DFT results

Fe4ZrHfSi2 (112) in No. 123, without spin polarization by DFT-r2SCAN -> work function 4.12 eV
Zn9Ir2Ru (21-30) in No. 194 by DFT-r2SCAN -> work function 4.41 eV
ordered Ta0.5Nb0.5C (10-10) in No. 194 by DFT-r2SCAN -> work function 3.75 eV
Ru2Tm3La2 (100) in No. 15 by DFT-r2SCAN -> work function 2.85 eV
Cd2PtLa (131) in No. 63 by r2SCAN+rVV10 -> work function 3.43 eV
Mn5Ge3 (0001) in No. 193 by DFT-r2SCAN -> work function 3.99 eV
SnHfRh2 (111) in No. 139 by DFT-r2SCAN -> work function 4.18 eV
Nb3ReOs in R-3m, (11-23) surface by DFT-r2SCAN -> work function 4.08 eV
Zn3Co (213) in No. 139 by r2SCAN+rVV10 -> work function 4.45 eV
Ga3Pt5 (211) in No. 51 by DFT-r2SCAN -> work function 4.91 eV
ZrTaRu2 in Fm-3m, (211) surface by DFT-r2SCAN -> work function 3.82 eV
SrLa8Zr7N16 in P-1, (03-1) surface by DFT-r2SCAN -> work function 1.57 eV